{"compound": "FePt3", "space_group": "I4/mmm, no. 139", "method": "r2SCAN", "plasma frequency [eV]": 4.73, "rms Fermi velocity [×10⁵ m/s]": 4.04, "resistivity times mean free path [×10⁻¹⁶ Ω m²]": 10.4, "lowest plasma frequency [eV]": 4.45, "highest plasma frequency [eV]": 5.26, "resistivity times mean free path along best axis [×10⁻¹⁶ Ω m²]": 8.38}
{"compound": "Ba2AgAu7", "space_group": "P-4m2, no. 115", "method": "r2SCAN", "plasma frequency [eV]": 3.69, "rms Fermi velocity [×10⁵ m/s]": 7.43, "resistivity times mean free path [×10⁻¹⁶ Ω m²]": 28.3, "lowest plasma frequency [eV]": 2.69, "highest plasma frequency [eV]": 4.10, "resistivity times mean free path along best axis [×10⁻¹⁶ Ω m²]": 23.6}
{"compound": "Zr3MnNi8", "space_group": "R3m", "method": "r2SCAN", "plasma frequency [eV]": 2.52, "rms Fermi velocity [×10⁵ m/s]": 2.40, "resistivity times mean free path [×10⁻¹⁶ Ω m²]": 20.5, "lowest plasma frequency [eV]": 2.17, "highest plasma frequency [eV]": 2.68, "resistivity times mean free path along best axis [×10⁻¹⁶ Ω m²]": 18.0}
{"compound": "Ta6Cr5Fe", "space_group": "Immm, no. 71", "method": "r2SCAN", "plasma frequency [eV]": 5.06, "rms Fermi velocity [×10⁵ m/s]": 4.78, "resistivity times mean free path [×10⁻¹⁶ Ω m²]": 10.2, "lowest plasma frequency [eV]": 4.80, "highest plasma frequency [eV]": 5.46, "resistivity times mean free path along best axis [×10⁻¹⁶ Ω m²]": 8.76}
{"compound": "CrTaSe4", "space_group": "P2/m, no. 10", "method": "r²SCAN+rVV10", "plasma frequency [eV]": 1.66, "rms Fermi velocity [×10⁵ m/s]": 4.23, "resistivity times mean free path [×10⁻¹⁶ Ω m²]": 79.7, "lowest plasma frequency [eV]": 0.41, "highest plasma frequency [eV]": 2.51, "resistivity times mean free path along best axis [×10⁻¹⁶ Ω m²]": 37.5}
{"compound": "Ba4Nb14O23", "space_group": "Cmmm, no. 65", "method": "r2SCAN", "plasma frequency [eV]": 1.96, "rms Fermi velocity [×10⁵ m/s]": 2.73, "resistivity times mean free path [×10⁻¹⁶ Ω m²]": 41.8, "lowest plasma frequency [eV]": 1.05, "highest plasma frequency [eV]": 2.94, "resistivity times mean free path along best axis [×10⁻¹⁶ Ω m²]": 19.9}
{"compound": "MnRuIr6", "space_group": "P-6m2, no. 187", "method": "r2SCAN", "plasma frequency [eV]": 4.53, "rms Fermi velocity [×10⁵ m/s]": 3.69, "resistivity times mean free path [×10⁻¹⁶ Ω m²]": 10.1, "lowest plasma frequency [eV]": 4.48, "highest plasma frequency [eV]": 4.55, "resistivity times mean free path along best axis [×10⁻¹⁶ Ω m²]": 8.76}
{"compound": "Pd2AuGa8", "space_group": "C2/m, no. 12", "method": "r2SCAN", "plasma frequency [eV]": 5.26, "rms Fermi velocity [×10⁵ m/s]": 10.3, "resistivity times mean free path [×10⁻¹⁶ Ω m²]": 19.2, "lowest plasma frequency [eV]": 4.12, "highest plasma frequency [eV]": 5.88, "resistivity times mean free path along best axis [×10⁻¹⁶ Ω m²]": 16.1}
{"compound": "YMgIrPd", "space_group": "F-43m", "method": "r2SCAN", "plasma frequency [eV]": 3.50, "rms Fermi velocity [×10⁵ m/s]": 5.91, "resistivity times mean free path [×10⁻¹⁶ Ω m²]": 25.8}
{"compound": "Ca4Zn3", "space_group": "R-3m, no. 166", "method": "r2SCAN", "plasma frequency [eV]": 2.88, "rms Fermi velocity [×10⁵ m/s]": 4.14, "resistivity times mean free path [×10⁻¹⁶ Ω m²]": 27.7, "lowest plasma frequency [eV]": 2.77, "highest plasma frequency [eV]": 3.11, "resistivity times mean free path along best axis [×10⁻¹⁶ Ω m²]": 25.2}
{"compound": "Ti2CrIr2PdAl2", "space_group": "P-4m2", "method": "r2SCAN", "plasma frequency [eV]": 3.24, "rms Fermi velocity [×10⁵ m/s]": 3.59, "resistivity times mean free path [×10⁻¹⁶ Ω m²]": 18.5, "lowest plasma frequency [eV]": 3.17, "highest plasma frequency [eV]": 3.38, "resistivity times mean free path along best axis [×10⁻¹⁶ Ω m²]": 18.4}
{"compound": "Ag3Zn2", "space_group": "C2/m, no. 12", "method": "r2SCAN", "plasma frequency [eV]": 8.56, "rms Fermi velocity [×10⁵ m/s]": 13.8, "resistivity times mean free path [×10⁻¹⁶ Ω m²]": 9.56, "lowest plasma frequency [eV]": 7.68, "highest plasma frequency [eV]": 9.36, "resistivity times mean free path along best axis [×10⁻¹⁶ Ω m²]": 8.40}